formula	space group	theory	compression modulus [GPa]
Sn₂GaIn	P4/mmm, tetragonal	r2SCAN	48
Ag2Te2Se	C2/m	r2SCAN+rVV10	60
C₁₂H₁₈NiO₄	P-1, triclinic	r2SCAN+rVV10	13
ζ-Mn₂N	Pbcn, orthorhombic	r2SCAN	112
Al₅InSc₆	Immm, orthorhombic	r2SCAN	80
Zr₃HfSi₂	Fmm2, orthorhombic	r2SCAN	136
Al₂Se₅	C2/m, monoclinic	r2SCAN+rVV10	23
Au₂GdSi₂	I4/mmm, tetragonal	r2SCAN	125